First-principles data

Formula, Symmetry, Case, Theory, Result
BaSrCdAs2(100) surface, #36, 6.7 Å thick, HSEsol, computed E_gap 1.0 eV
RuCo7Ni4, #156, -, DFT-PBEsol, cell parameter a 2.492 angstrom; unit-cell parameter c 23.86 angstrom